1. MgZnSe2 in P3m1, (11-20) surface, 8.3 Å film: PBE+D3 EA 3.7 eV
2. FeSi-type osmium monosilicide in P2_13, neutral Os_{Si}, supercell of 32 atoms: DFT (PBE) average outward displacement of the defect's nearest neighbors 0.081 Å, largest displacement of a host atom 0.352 Å
3. tetragonal nickel cobalt sulfide in I4_1/amd: r2SCAN meta-GGA mean density of states in a window of roughly ±0.4 eV centred on E_F 0.496 states/eV per atom
4. rhombohedral AsBInN in R3m, (11-20) face, film 3.5 angstroms in thickness: DFT (PBEsol) avg. NN distance r_NN 1.730 Å, film thickness (nucleus to nucleus) 2.224 Å, shortest nearest-neighbor distance 1.394 Å
5. InGa2N3 in I-4m2, neutral Ga vacancy, 30-atom cell: HSE06@PBE calculated energy separation between the highest filled and lowest empty states 0.542 eV, total spin moment per cell 2.989 μB, largest local magnetic moment (spin contribution) 0.240 μB
6. trigonal ordered Mg0.5Cd0.5Te in P3m1, (11-20) face, film 6.8 angstroms in thickness: DFT-LDA avg. NN distance r_NN 2.727 Å, film thickness (nucleus to nucleus) 4.924 Å, shortest nearest-neighbor distance 2.700 Å
7. ScAlBr4Cl2 in P-1: DFT (PBE) mean bond length at the Br site for 2-fold coordination 2.600 Å
8. orthorhombic tantalum tungsten nitride TaWN2 in Imm2: DFT (PBE) cell volume per atom 11 A^3/atom